At the HISS + transition-state theory with r2SCAN prefactors level, hydrogen interstitial in a-InGaZnO₄ (N = 168 atoms, sample 1) (remark: a learned potential made the glass; the activation energy is too high, to judge by measurements; the highest saddle's energy is only estimated) shows an activation energy for defect diffusion (charge +1, 100–400 °C) of 1.58 eV and a log10 of the diffusion pre-exponential factor D0 in cm²/s, charge state +1, 100 to 400 °C of 0.2.